| Formula | Space group | System | Functional | Hole conductivity effective mass (directional harmonic mean) [mₑ] |
|---|---|---|---|---|
| AlAsO3 | R3m | under 6 GPa | PW91 | 1.394 |